Calculated properties

compound; space group; theory; remark; result
monoclinic RbSrNbO4; No. 11; r²SCAN; -; computed direct gap E_g^dir 4.75 eV
trigonal GeSiSe3; No. 162; r2SCAN+rVV10; metallic, and in good metals electrons carry most of the heat; "K/G 2.14; longitudinal acoustic velocity 3.44 km s⁻¹; transverse elastic wave velocity v_t 1.85 km s⁻¹; mean sound speed 2.06 km s⁻¹; Debye characteristic temperature 215 K; theoretical minimum κ_L 0.49 W/m·K"